Compound, Symmetry, Method, Remark, Highest zone-center phonon frequency [cm⁻¹]
trigonal Co2 Ge2 Sc1 Zn1, P-3m1, MACE-MPA-0 (machine-learned potential), without LO-TO splitting, 230
monoclinic Al6 P5 Sb1, C2, MACE-MPA-0+D3(BJ) (machine-learned potential), without LO-TO splitting, 434